harmonic transition-state theory on r2SCAN+rVV10//rev-vdW-DF2 gives the reaction SiFCH3* → SiCH3* + F* on Si-terminated tetragonal WSi2(112) (remark: the same calculation in rev-vdW-DF2 missed its lab check on barriers; the surface itself rearranges; a lower minimum than the products' lies just after the saddle) a log10 of the backward rate constant in s⁻¹ (300 °C, per site at unit coverages) of 2.6. harmonic transition-state theory on optB88-vdW//rev-vdW-DF2 gives the reaction HCOOH* + Cl* → HCOO* + HCl* on Mo(110) precovered with 5.3 Cl per nm² (1.12 nm² cell) (remark: the same calculation in rev-vdW-DF2 missed its lab check on clean surfaces' barriers; an adsorbed state may be short-lived; the layer rearranges into a higher form than its reference, and a lower one may exist; only an estimate, as no saddle converged) a log10 of the backward rate constant in s⁻¹ (300 °C, per site at unit coverages) of 9.1. harmonic transition-state theory on RPBE//rev-vdW-DF2 predicts that SiCl₄* → SiCl₃* + Cl* on Co(0001) (remark: DFT didn't follow the whole path) has a log10 of the backward rate constant in s⁻¹ (300 °C, per site at unit coverages) of -5.2 and a log10 of the reaction probability per collision from the gas (300 °C) of -15.5. harmonic transition-state theory on rev-vdW-DF2 gives the MoSi₂(101̄1) surface reaction SiBr₂Cl₂* → SiBr₂Cl* + Cl* (hexagonal crystal structure, Si-terminated slab) (remark: this method missed its lab check on barriers; the surface itself rearranges) a log10 of the backward rate constant in s⁻¹ (300 °C, per site at unit coverages) of -1.7. harmonic transition-state theory on r2SCAN+rVV10//rev-vdW-DF2 predicts that the reaction TiCpCl3* → TiCpCl2* + Cl* on Si-terminated C49-TiSi2(021) (axes a < c < b) (remark: the same calculation in rev-vdW-DF2 missed its lab check on barriers; the surface itself rearranges; DFT didn't follow the whole path) has a log10 of the backward rate constant in s⁻¹ (300 °C, per site at unit coverages) of -3.9. harmonic transition-state theory on r2SCAN+rVV10//rev-vdW-DF2 gives the conversion of the SiCl₃OC(CH₃)(CHC(CH₃)(O)) adsorbate to acetylacetonate and SiCl₃ adspecies at the Si-terminated (011) face of IrSi (Miller indices for a unit cell with b < a < c) (acac: acetylacetonate) (remark: the same calculation in rev-vdW-DF2 missed its lab check on barriers) a log10 of the backward rate constant in s⁻¹ (300 °C, per site at unit coverages) of -9.3 and a log10 of the reaction probability per collision from the gas (300 °C) of 0.0. harmonic transition-state theory on rev-vdW-DF2 predicts that the reaction SiI* → I* + Si* on Ni-terminated δ-Ni2Si(100) (axes b < a < c) (remark: this method missed its lab check on barriers; the surface itself rearranges) has a log10 of the backward rate constant in s⁻¹ (300 °C, per site at unit coverages) of 6.4. harmonic transition-state theory on optB88-vdW//rev-vdW-DF2 predicts that BBB_ads → B2_ads + B_ads on silicon-terminated NbSi₂(101̄2) (remark: the same calculation in rev-vdW-DF2 missed its lab check on barriers; the saddle has no imaginary mode on a rigid slab; the surface itself rearranges) has a log10 of the backward rate constant in s⁻¹ (300 °C, per site at unit coverages) of 8.7. harmonic transition-state theory on RPBE//rev-vdW-DF2 predicts that the reaction NH3* + O* → NH2* + OH* on Si-terminated CoSi2(111) has a log10 of the backward rate constant in s⁻¹ (300 °C, per site at unit coverages) of 8.3. harmonic transition-state theory on RPBE//rev-vdW-DF2 predicts that the reaction Ni(CH2CHCH2)(Cp)* → Ni(cyclo[CCHCHCHCH])(CH2CHCH2)* + H* on Al/Ni-terminated NiAl(110) precovered with 12.8 Al per nm² (0.94 nm² cell) (remark: the surface itself rearranges; an adsorbed state may be short-lived) has a log10 of the backward rate constant in s⁻¹ (300 °C, per site at unit coverages) of -1.4. harmonic transition-state theory on rev-vdW-DF2 gives the reaction Al(CH3)3* + RhCl3* → Al(CH3)3Cl* + RhCl2* on Al/Rh-terminated RhAl(110) (remark: this method missed its lab check on barriers; a pose with a barely broken bond is lower; close to its periodic image, so may depend on the cell's size; further bonds break past the saddle) a log10 of the backward rate constant in s⁻¹ (300 °C, per site at unit coverages) of 6.7. harmonic transition-state theory on rev-vdW-DF2 gives SiH₂* → SiH* + H* on Ir(111) (remark: this method missed its lab check on barriers; no saddle was found on the path) a log10 of the backward rate constant in s⁻¹ (300 °C, per site at unit coverages) of 5.4.